a C dangling bond (backed by three Si, a C adatom over a second-layer C) with added Cl near the interface of SiO2 on the polar faces of 4H-SiC (0.4 Å into a-SiO2 from interface 1 (a-SiO2 on Si-face (0001) 4H-SiC)) was studied in HSE06 hybrid DFT (remark: one site in one model), where its net magnetic moment (spin only) in charge state 0 equals 0.00 Bohr magnetons, its d_min of the Cl atom (bond to C, q = 0) equals 1.712 Å and its intrinsic atomic orbital charge, Cl atom, q = 0 equals 0.02 e.